NaLi2AuO2 (Pnnm); r2SCAN meta-GGA; splitting of the top two valence bands 0.03 eV
BaSrSn (Pnma); r2SCAN meta-GGA; splitting of the top two valence bands 0.14 eV
PrGeBO5 (P31); r2SCAN meta-GGA; splitting of the top two valence bands 0.03 eV